Calculated properties

* C4H10S (space group P1, No. 1): SCC-DFTB+LJ (tight binding) m_e* 4.96 m_0
* Al5GaSbAs5 (space group Pmm2, No. 25): DFT-HSE06 (remark: doubtful) m_e* 0.29 m_0
* AsOI (space group P-1, No. 2): AK13 m_e* 0.58 m_0
* Ba2I3Br (space group P-3m1, No. 164): GLLB-SC m_e* 0.40 m_0
* RuSrO3 (space group P21/m, No. 11): DFT-PBEsol (remark: doubtful) m_e* 2.83 m_0
* TiSn3SSe7 (space group P3m1): MVS m_e* 0.95 m_0
* orthorhombic SnSe (space group Pnma, No. 62), under +1.2% shear between [100] and [010]: GAM m_e* 0.20 m_0
* AlAg2NaF6 (space group Fm-3m, No. 225), at 4.5 gigapascals: TASK m_e* 0.55 m_0